{"formula": "(0001) hexagonal YHg3 surface", "sg": "P6_3/mmc", "case": "t_film = 9.7 Å", "xc": "DFT (r2SCAN)", "remark": "doubtful", "electronic DOS in a window of about ±0.2 eV centered on the Fermi energy [states/eV per atom]": 0.747}
{"formula": "(110) monoclinic TaMo10 surface", "sg": "C2/m", "case": "t_film = 8.3 Å", "xc": "DFT-PBEsol", "electronic DOS in a window of about ±0.2 eV centered on the Fermi energy [states/eV per atom]": 0.923}
{"formula": "AuAg6Zn2", "sg": "C2/m", "case": "(110) surface, 11.4 Å film", "xc": "HISS", "electronic DOS in a window of about ±0.2 eV centered on the Fermi energy [states/eV per atom]": 0.191}
{"formula": "Ag4Al3", "case": "film, in (100) orientation,, parent-cubic {211} orientation, with a thickness of about 11 Å", "xc": "N12", "remark": "doubtful", "electronic DOS in a window of about ±0.2 eV centered on the Fermi energy [states/eV per atom]": 0.373}
{"formula": "Sc2BiS", "sg": "R-3m", "xc": "rev-vdW-DF2", "electronic DOS in a window of about ±0.2 eV centered on the Fermi energy [states/eV per atom]": 0.546, "average v_F [10⁵ m/s]": 4.220}
{"formula": "hexagonal LaPt2Ga", "sg": "P6_3/mmc", "xc": "HISS", "electronic DOS in a window of about ±0.2 eV centered on the Fermi energy [states/eV per atom]": 0.385}
{"formula": "orthorhombic YAlC", "sg": "Cmcm", "xc": "r2SCAN+SOC", "electronic DOS in a window of about ±0.2 eV centered on the Fermi energy [states/eV per atom]": 0.122}
{"formula": "(100) tetragonal RbMnSe2 surface", "sg": "I-4m2", "case": "t_film = 3.9 Å", "xc": "vdW-DF-cx", "electronic DOS in a window of about ±0.2 eV centered on the Fermi energy [states/eV per atom]": 0.270, "spin polarisation near the Fermi level [%]": 99.98, "highest spin moment of any atom [μ_B]": 3.758}
{"formula": "tetragonal BaSr4Zn", "sg": "P4/mmm", "xc": "r2SCAN-L", "electronic DOS in a window of about ±0.2 eV centered on the Fermi energy [states/eV per atom]": 1.349}
{"formula": "tetragonal Co2Ge", "sg": "P4/nmm", "xc": "OFR2", "electronic DOS in a window of about ±0.2 eV centered on the Fermi energy [states/eV per atom]": 0.947, "spin polarisation near the Fermi level [%]": -68.37, "highest spin moment of any atom [μ_B]": 1.189}
{"formula": "(100) tetragonal TiV3 surface", "sg": "P4/nmm", "case": "t_film = 8.9 Å", "xc": "DFT-PBEsol", "electronic DOS in a window of about ±0.2 eV centered on the Fermi energy [states/eV per atom]": 1.290}
{"formula": "(11-20) rhombohedral BaCu2In surface", "sg": "R-3m", "case": "t_film = 9.0 Å", "xc": "rev-vdW-DF2", "electronic DOS in a window of about ±0.2 eV centered on the Fermi energy [states/eV per atom]": 0.682}
{"formula": "(110) half-Heusler TiNiSb surface", "case": "t_film = 12.5 Å", "xc": "hybrid DFT (HSE06)", "electronic DOS in a window of about ±0.2 eV centered on the Fermi energy [states/eV per atom]": 0.391}
{"formula": "(110) tetragonal Mg3ScNi4 surface", "sg": "P4/mmm", "case": "t_film = 4.4 Å", "xc": "BLYP", "electronic DOS in a window of about ±0.2 eV centered on the Fermi energy [states/eV per atom]": 0.721}
{"formula": "(100) tetragonal SrScAs surface", "sg": "I4/mmm", "case": "t_film = 8.7 Å", "xc": "DFT-PBEsol", "electronic DOS in a window of about ±0.2 eV centered on the Fermi energy [states/eV per atom]": 1.083}
{"formula": "VCu2", "sg": "P6/mmm", "case": "(10-10) surface, 10.7 Å film", "xc": "DFT (r2SCAN)", "electronic DOS in a window of about ±0.2 eV centered on the Fermi energy [states/eV per atom]": 0.910}